Simulation summary

Calculations on La substituting for Ba in Ba2BiI (space group R-3m) (1 in 14) with DFT (LDA) (remark: doubtful: it includes the strain energy of another functional's geometry) yield a ΔE_sub of 0.44 eV.
Calculations on orthorhombic Ca2PF(0 1 0) (space group Pmmn) (10.6 Å film) with DFT-HSE06 yield a computed bandgap of 0.50 eV.